Computed values

When triniobium octaiodide (R-3m) is calculated with rev-vdW-DF2 (remark: open d shells are described poorly without a U), the shortest I-Nb distance is 2.754 Å and the shortest Nb-Nb distance is 2.987 Å.